Computed values

N on O's site near the interface of amorphous HfO2 on amorphous In2O3, 2.3 Å into the amorphous In2O3 from interface 1; HISS (remark: one site in one model; a metastable level in HSE06; includes a wider rearrangement of the stack; its depth differs with its charge; the same calculation in HSE06 missed its lab check); transition level above valence band of amorphous In2O3 (+6/+5): 1.74 eV
monoclinic hafnium oxide (P2_1/c), Ti-for-Hf substitution complexed with a N-for-O substitution (Ti_Hf–N_O), charge +3, on the O site with 3 Hf at 2.04 to 2.14 Å, atom: O with 1 N at 1.46 Å, 1 Ti at 1.97 Å and 2 Hf at 2.40 to 2.75 Å, 1.5 Å from the defect; PBEsol ΔSCF on r2SCAN geometries (remark: such values missed their lab check); core-level O 1s binding-energy shift (relative to the same site in the perfect crystal): 2.86 eV; core-level O 1s binding-energy shift (relative to the mean over O's sites in the perfect crystal): 2.62 eV
a-InGaZnO4 cooled at a rate of 3 × 10¹² K/s, In atom (neighbours O at 2.02, 2.02, 2.07 and 2.16 Å; nearest metal Ga at 2.99 Å; 2.36 Å from the defect) at an O vacancy (charge +2; the missing O was bonded to 2 In, 1 Ga and 1 Zn; nearest metals Zn at 2.3 Å, Ga at 2.3 Å, In at 2.4 Å, In at 2.4 Å and Zn at 3.7 Å); r2SCAN (remark: not checked against measurements; a learned potential made the glass; without the cell's charged background, about 0.2 eV higher per unit of positive charge; with the core hole its sign may differ); initial-state In 1s binding-energy shift (relative to its element's mean in the defect-free film): 0.28 eV; initial-state In 1s binding-energy shift (relative to the same atom without the defect): 0.80 eV
Nb(110) with 0.8 F per nm² on its terrace, etch step *NbF4 + *F → NbF5(g) (the Nb is an adatom, and takes F from the terrace), 1.23 nm² cell; r2SCAN+rVV10 (remark: not checked against measurements; the product is barely a minimum); reaction energy (to the adsorbed products, before desorption): 0.71 eV; desorption energy of the gaseous product: 3.40 eV
β2(2×4) reconstruction of otherwise bare GaAs(001), reaction SiH3* → SiH2* + H* (decomposition of an adsorbed fragment; the group's H moves to a surface As atom that is three or more bonds from its site, and its Si atom bonds to a surface Ga atom that is two bonds from its site) at a threefold atom at the trench's edge and the dimer atom that it bears (Ga-SiH3 and As-H), 2.55 nm² supercell; rev-vdW-DF2//r2SCAN+rVV10 (remark: not checked against measurements); reaction energy: 0.95 eV
the intermediate in the aqueous cleavage of the Si-C bond of Si(OH)F2-CH3 (a cluster model of a low-k organosilicate) by two HF, 3 further explicit waters, etchant at 1 mol/L, its parts already together, associative path; at this point: adduct; B3LYP-D4/C-PCM; Si-C distance (bond to the leaving group): 1.892 Å
vanadium on Mo's site in free-standing monolayer MoSi2N4; r2SCAN+rVV10 (remark: such values missed their lab check); transition level above valence band (0/-1): 0.52 eV; transition level below conduction band (0/-1): 1.38 eV; transition level relative to the vacuum level (0/-1): -4.95 eV
lone zirconium atom on a free-standing one-layer GaSe membrane with one missing Se atom in the top face; RPBE on r2SCAN+rVV10 geometries (remark: not checked against measurements; a trap on the path costs more to leave; from below, a trap on the path costs more to leave; assumes that the spin changes freely); barrier to pass through the sheet from where it lands (from above): 2.09 eV; barrier to pass through the sheet from where it lands (from below): 0.26 eV
a Mo vacancy near the interface of amorphous HfO2 on monolayer MoS2, 3.0 Å into the monolayer MoS2 from interface 1, at a site bonded to 6 S; HISS (remark: one site in one model; includes a wider rearrangement of the stack; the carrier is trapped on other atoms nearby; not converged with the cell's size; the same calculation in HSE06 missed its lab check); effective correlation energy U (charge +3): 0.77 eV; effective correlation energy U (charge +2): 0.09 eV; effective correlation energy U (charge +1): 0.46 eV; effective correlation energy U (charge 0): 0.44 eV; effective correlation energy U (charge -1): -0.19 eV
amorphous In-Ga-Zn oxide (In:Ga:Zn = 3:1:2), In atom (bonded to 5 O; 3.05 Å from the defect) at an O vacancy (charge +2; the missing O was bonded to 2 In and 1 Zn; nearest metals Zn at 2.2 Å, In at 2.6 Å, In at 2.6 Å, Zn at 2.9 Å and In at 3.1 Å); HSE06 on r2SCAN geometries (remark: such values missed their lab check, which had only other elements; a learned potential made the glass); quadrupole coupling C_Q of ¹¹⁵In: 216 MHz
transition state for the gas-phase protolysis reaction AlH(CH3)2 + H2O2 → AlH(CH3)(OOH) + CH4, on the S = 0 spin surface; ωB97X-D3(BJ); Al-C distance (breaking bond): 2.11 Å; Al-C Mayer bond order (breaking bond): 0.69; H-O distance (breaking bond): 1.18 Å; H-O Mayer bond order (breaking bond): 0.50; Al-O distance (forming bond): 1.95 Å; Al-O Mayer bond order (forming bond): 0.53
gas-phase protolysis WH2Cp2 + H2O2 → WH(OOH)Cp2 + H2; transition-state theory with Eckart tunneling on PBE0-D3(BJ)//ωB97X-D3(BJ) (remark: the same calculation in ωB97M-V missed its lab check on rates); log10 of the rate constant in cm³ molecule⁻¹ s⁻¹ (100 °C, high-pressure limit): -41.3; log10 of the rate constant in cm³ molecule⁻¹ s⁻¹ (200 °C, high-pressure limit): -35.4; log10 of the rate constant in cm³ molecule⁻¹ s⁻¹ (300 °C, high-pressure limit): -31.6; log10 of the rate constant in cm³ molecule⁻¹ s⁻¹ (400 °C, high-pressure limit): -28.8
bare Rh(111), Si atom (in a molecule with no bond to the surface; bonded to 3 H and N) of intact adsorbed SiH3(NiPr2), coverage 1.01 per nm²; RPBE ΔSCF on r2SCAN+rVV10 geometries (remark: its lab check passed, but had no case like this; at best metastable, as a reacted form is lower; the hole is probably overscreened in this small cell; a charge-transfer final state, so the main line may lie higher); core-level Si 2p3/2 binding energy (from the Fermi level, calibrated to one measured line): 101.05 eV
a-InGaZnO (In:Ga:Zn = 1:2:1), Zn atom (neighbours O at 1.94, 2.00 and 2.13 Å; H at 1.54 Å; nearest metal Zn at 2.83 Å; 1.54 Å from the defect) at an O vacancy with one H 3.9 Å away (charge -1; as H on metal; the missing O was bonded to 2 Ga and 1 Zn; the metals nearest to the vacant site are Ga at 1.3 Å, Ga at 2.1 Å, In at 2.1 Å, Ga at 3.3 Å and Ga at 3.4 Å); HSE06 ΔSCF on r2SCAN geometries (remark: not checked against measurements; a learned potential made the glass; metals trap two of the electrons, and in HSE06 such forms are almost never as stable as charge +1; without the cell's charged background, about 0.2 eV higher per unit of positive charge); core-level Zn 2p binding-energy shift (relative to its element's mean in the defect-free film): 0.24 eV
amorphous Ga-Zn oxide (Ga:Zn = 1:2), Ga atom (neighbours O at 1.86, 1.88, 1.89, 2.01 and 2.04 Å; nearest metal Ga at 2.84 Å; 4.55 Å from the defect) at an O vacancy (charge +1; the missing O was bonded to 1 Ga and 2 Zn; nearest metals Ga at 1.6 Å, Zn at 1.9 Å, Zn at 2.1 Å, Ga at 2.9 Å and Zn at 3.4 Å); HSE06 on r2SCAN geometries (remark: not checked against measurements; a learned potential made the glass; this method's Ga and In couplings were 30 to 70% too small in two measured radicals; the isotropic part lacks core polarization; this form is never the stable one in HSE06); isotropic ⁶⁹Ga hyperfine coupling: 64.5 MHz; principal ⁶⁹Ga hyperfine value (smallest in size): 60.7 MHz; principal ⁶⁹Ga hyperfine value (middle in size): 60.9 MHz; principal ⁶⁹Ga hyperfine value (largest in size): 72.0 MHz
Ge(111), with one H on each top Ge atom, etch step (*Ge)2GeF2 + F(g) → (*Ge)GeF3 + *Ge• (F• breaking the Ge-Ge back bond; once the site has reacted with 1 HF), 1.25 nm² cell; HSE06-D3(BJ)//r2SCAN+rVV10 (remark: not checked against measurements); reaction energy (from the separated reactants to the product, at the best site found): -2.95 eV
bare C54-TiSi2(001), F atom (in CF; bonded to C) of reacted CF2 (split into CF (on Si and Ti) and F (on Ti)), coverage 0.64 per nm²; RPBE ΔSCF on r2SCAN+rVV10 geometries (remark: not checked against measurements; the thin slab distorts; the surface is metastable, as it has a lower form; other products may be lower); core-level F 1s binding-energy shift (relative to F bonded to C in gaseous CF2, after adding the adsorbate-free surface's work function): -6.26 eV
Pmc21 MgZnO2 doped with 1.3×10^21 cm^-3 H on O sites (3.12% substitution), ordered alloy, periodic array of neutral dopants, site beside 2 Mg and 2 Zn, at the undoped r2SCAN lattice, site symmetry m, no spin-orbit coupling; HSE06 on r2SCAN geometries (remark: not checked against measurements); calculated band gap of the undoped host: 3.844 eV
Zr(CH3O)(MeCp)2(CH3) adsorbed on Al-terminated D023-ZrAl3(110); RPBE//rev-vdW-DF2 (remark: the same calculation in rev-vdW-DF2 missed its lab check); adsorption energy (negative if bound): 0.22 eV; formation energy (against Zr(s), CH4(g), H2O(g) and H2(g)): 13.77 eV
aqueous cleavage of the Ge-O bond of Ge(GeH3)3-OGeH3 (a cluster model of germanium's native oxide) by H2O2 (keeping its O-O bond), 3 extra explicit H2O, [etchant] = 1 M, direct route, no adduct; PBE0-D3(BJ)/SMD//B3LYP-D4 (remark: this method missed its lab check; rough, as its top isn't a saddle); Gibbs energy barrier at 25 °C (largest rise from the reactants or any minimum reached first): 109.0 kJ/mol; log10 of the Eyring rate per bond in s⁻¹ (25 °C, 1 mol/L of etchant): -6.3
β-silicon nitride (P6_3/m), C-for-Si substitution complexed with a B-for-Si substitution (C_Si–B_Si), total magnetization (μB): 1 for q = 0, 0 for q = -1, metastable minimum for q = 0; HISS (remark: the pair isn't bound at some charges; from an extrapolated curve; such barriers missed their lab check, and real ones can be far lower); classical capture barrier from the configuration-coordinate curves (hole capture at charge -1): 0.04 eV
θ-Al2O3 (C2/m), Hf on Al's site next to interstitial H, charge 0, Cs symmetry, atom: the defect's H, with 2 Al, 1 Hf and 4 O as neighbours; r2SCAN; single-atom (Einstein) wavenumber (stiffest axis, with all other atoms held): 1674 cm-1; single-atom (Einstein) wavenumber (middle axis, with all other atoms held): 1445 cm-1; single-atom (Einstein) wavenumber (softest axis, with all other atoms held): 1335 cm-1
atomic H on RuAl(100), Al termination, precovered by 11.2 H per nm², supercell area of 1.61 nm²; optB88-vdW//rev-vdW-DF2 (remark: the same calculation in rev-vdW-DF2 missed its lab check on clean surfaces; the clean surface's cell may differ in width); change in adsorption energy from the clean surface (positive if weaker): -0.02 eV
amorphous Ta2O5 with 4.7 OH groups/nm², C atom (bonded to H and 2 C; one of 3 alike) of intact adsorbed pyridine, adsorbed at an areal density of 0.79/nm²; PBEsol ΔSCF on r2SCAN+rVV10 geometries (remark: its lab check passed, but had no case like this; one small patch, and a learned potential made the glass; the surface is metastable, as it has a lower form); core-level C 1s binding energy (from the vacuum level of the adsorbate-free surface, calibrated to one measured line): 290.02 eV